First-principles data

In-Ga-Zn oxide (amorphous, 1:2:1 metal atomic ratio), 12 O atoms (those within 4 Å of the defect) at an O vacancy (charge 0; the missing O was bonded to 1 In, 2 Ga and 1 Zn; nearest metals In at 1.4 Å, Ga at 1.8 Å, Zn at 2.5 Å, Ga at 2.5 Å and Ga at 3.5 Å) by r2SCAN (remark: not checked against measurements; a learned potential made the glass) => site-averaged initial-state O 1s CLBE shift relative to the same sites without the defect 0.14 eV
TiN(001)/a-HfO2/TiN(001) stack, model's 15 O atoms bonded to three Hf and one Ti in the amorphous HfO2 in a stack by PBEsol on r²SCAN geometries (remark: atoms' shifts narrowly missed their lab check; one small model of the interface; the stack has a lower, rebuilt form; the shift's zero is unsure by a few tenths of an eV) => average O 1s binding energy shift without final-state screening, with zero at the mean line in amorphous HfO2 at a distance of 3 to 5.5 Å from the metal 0.31 eV, lowest O 1s binding energy shift without final-state screening, with zero at the mean line in amorphous HfO2 at a distance of 3 to 5.5 Å from the metal -0.08 eV, maximum initial-state ΔE_B(O 1s) relative to the mean E_B at 3–5.5 Å from the metal in amorphous HfO2 0.81 eV
amorphous InGaZnO4 of low density (5.53 g/cm³), 11 non-hydroxyl O atoms (those within 4 Å of the defect) at interstitial H (charge -1; as a hydroxyl; nearest metals Ga at 2.3 Å, Ga at 2.4 Å, Ga at 3.0 Å, Ga at 3.0 Å and Ga at 3.1 Å) by r2SCAN (remark: not checked against measurements; a learned potential made the glass; metals trap two of the electrons, and in HSE06 such forms are almost never as stable as charge +1; includes a lasting rearrangement of the glass; without the cell's charged background, about 0.2 eV higher per unit of positive charge) => site-averaged initial-state O 1s CLBE shift relative to the same sites without the defect 0.19 eV
In-Ga-Zn oxide (amorphous, 4:2:3 metal atomic ratio), 21 non-hydroxyl O atoms (those within 4 Å of the defect) at an O vacancy holding two H (charge +2; as one H on metal and a hydroxyl; the missing O was bonded to 4 In; nearest metals In at 2.1 Å, In at 2.3 Å, In at 2.6 Å, In at 2.6 Å and In at 3.3 Å) by r2SCAN (remark: not checked against measurements; a learned potential made the glass; without the cell's charged background, about 0.2 eV higher per unit of positive charge) => site-averaged initial-state O 1s CLBE shift relative to the same sites without the defect 0.17 eV